1. rhombohedral K2CoIO6 (space group No. 146): r²SCAN+rVV10 cell volume per atom 13.7 Å^3/atom
2. monoclinic Li2WO4 (lithium tungsten oxide) (space group No. 13): HSE theoretical minimum direct band gap 4.96 eV
3. orthorhombic TaO2I (space group No. 44): r²SCAN+rVV10 ρ 7.10 g/cm^3, formation energy ΔEcp relative to the most competing phases 48 meV/atom, cohesive energy Ec 6.20 eV/atom
4. PdAsTe (space group P213): r²SCAN net magnetic moment μ 0.00 μB per atom
5. orthorhombic ZnI2 (zinc diiodide) (space group No. 21): r²SCAN+rVV10 cell volume per atom 36.0 Å^3/atom
6. tetragonal NbGa2Al (space group No. 139): r²SCAN ρ 6.93 g/cm^3, cohesive energy Ec 4.30 eV/atom, electronic DOS g(EF) 0.141 per eV per atom
7. hexagonal ScAuSi (space group No. 187): r²SCAN+rVV10 net magnetic moment μ 0.00 μB per atom
8. rhombohedral TlBS2 (space group No. 167): r²SCAN+rVV10 E_form -0.53 eV/atom
9. Ca4BiAsI2 (space group R-3m): r²SCAN+rVV10 net magnetic moment μ 0.00 μB per atom
10. orthorhombic CsAuTe (space group No. 51): r²SCAN theoretical band-gap energy 1.47 eV
11. tetragonal MgPt4Al4 (space group No. 139), wavelength: 633, thickness: 10: GGA-PBE C* (CIE L*C*h) 6, solar absorptivity of a planar surface 33 %, visible light transmittance of a 10 nm thick film 30 %, width of the photon-energy range with indefinite permittivity 0.16 eV
12. SrCd2P2 (space group P-3m1): r²SCAN+rVV10 ρ 5.26 g/cm^3, formation energy ΔEcp relative to the most competing phases -93 meV/atom, cohesive energy Ec 3.09 eV/atom